First-principles data

According to MACE-MPA-0 (machine-learned potential), cubic Al₄PN₃ (P-43m, cubic) has a Vickers hardness (empirical model) of 10.71 GPa, a longitudinal sound velocity v_l (polycrystalline) of 9.104 km s⁻¹, a polycrystalline transverse sound velocity of 4.876 km s⁻¹ and a θ_D^el of 696.9 K.
According to SevenNet-l3i5 (machine-learned potential), trigonal AlGa₃N₃As (P3m1, trigonal) (remark: doubtful: it relaxed to a cell whose proportions differ from the given one's by over 8%) has a V/N of 13.4 Å³ per atom.